Compound & Symmetry & System & Functional & Result \\
\hline
HfS$_2$ & - & two-dimensional crystal & PBE & calculated band gap 1.18 eV \\
Hf4CN2 & Cmme & - & PET-OMat-S (machine-learned potential) & shear modulus (Hill average) 127.9 GPa; Young's modulus (Hill average) 319.8 GPa; highest zone-centre vibration of the computed cell 629.9 cm⁻¹; energy relative to the I-4m2 order 7.357 meV/atom \\
ordered As$_2$Se$_{1.5}$S$_{1.5}$ & - & two-dimensional crystal, uniaxial Δa/a$_0$ = +2%, with a the shortest lattice vector & PBEsol & transverse strain in the plane -0.464 % \\
K$_2$PtH$_6$ & Fm$\bar{3}$m & +2.4% isotropic strain within the (110) plane & WC & calculated band gap 3.93 eV \\
Pb2ScTaO6 & P4/mmm & - & MACE-MPA-0 (machine-learned potential) & lowest optical phonon at the zone centre (negative if imaginary) -142.2 cm⁻¹ \\
ordered Hf$_{0.6}$Ti$_{0.4}$N & R$\bar{3}$m & -2.25% isotropic strain within the (0001) plane & PBEsol & volume 10.3 Å³ per atom \\
Ti$_3$Al$_3$C$_5$ & P6$_3$/mmc & +1% isotropic strain within the (0001) plane & r2SCAN & volume 10.8 Å³ per atom \\
Y2SSe2 & P-6m2 & on the lattice of La2SSe2 & PBE & calculated band gap 1.04 eV \\
ordered Ta$_{0.75}$Nb$_{0.25}$S$_{1.75}$Se$_{0.25}$ & P3m1 & - & PBE+D3(BJ) & energy of formation -1.14 eV per atom \\
tetragonal PbTiO$_3$ & P4mm & [110] axis strained uniaxially by +1.5% & GW (G₀W₀@PBE) & calculated band gap 3.77 eV \\
CaC$_2$-II & C2/c & - & PBEsol & calculated band gap 1.71 eV \\
GeSiN$_2$O & Cc & [010] axis strained uniaxially by -1% & HSE06@PBE & calculated smallest direct gap 5.457 eV \\
SnSi$_2$O$_6$ & C222 & at p = 5 GPa & rigid-ion Morse (force field) & volume 16.1 Å³ per atom \\
GeY$_2$Sb$_2$Te$_7$ & P3m1 & (0001) biaxial strain, ε$_∥$ = +3%, ε$_⊥$ = 0 & LDA & energy relative to the unstrained cell 16.33 meV/atom; mean in-plane stress, positive in tension 2.666 GPa \\
LaYAl$_2$O$_6$ & R32 & - & PET-OMAD-S (machine-learned potential) & volume 10.6 Å³ per atom \\
B20 CoSi & P213 & -3% biaxial strain in the (001) plane, other dimensions held & GFN1-xTB (tight binding) & energy relative to the unstrained cell 33.21 meV/atom; mean in-plane stress, positive in tension -16.95 GPa \\